r²SCAN gives Zr_Ti in cadmium titanium oxide in Pmc2_1 (substitution level 1/8) a lattice parameter a of 7.701 Å, a lattice parameter b of 5.340 Å, a c lattice constant of 5.473 Å, a mean dopant–neighbour distance over the 6 closest atoms of 2.081 Å and a volume change per atom of 2.115 %.

r²SCAN predicts that Sb_Nb (site 1 of 2) in ZrNb2VN4 in Pmm2 (25% Sb-doped) has an average DOS within approximately ±0.4 eV of the Fermi level of 0.335 states/eV per atom.

HSE06 predicts that HfCoNiSi3 in R3m has an average DOS within approximately ±0.4 eV of the Fermi level of 0.275 states/eV per atom.

PET-MAD-S 1.6 (machine-learned potential) gives Ga substituting for Zn (next to 4 Ta and 8 Zn) in TaZn3 in P4/mmm (1 in 24) a substitutional energy of -0.03 eV.

PBEsol predicts that Y4PtAl3 in Pmm2 has an average DOS within approximately ±0.4 eV of the Fermi level of 0.854 states/eV per atom.

MACE-MPA-0 (machine-learned potential) predicts that neutral Ga_Y in YPt6Ga in P4/mmm (32-atom cell, chemical potentials of the pure elements) has an E_form of 2.47 eV.

HSE06 gives Tl_Al (12-fold site) in Fe5Al8 in I-43m (substitution level 1/16) (remark: doubtful) a substitutional energy of 1.90 eV.

r²SCAN predicts that ordered RuGe0.5Si0.5(001) in P2_1 (4.8 Å thick) has a work function of 4.72 eV.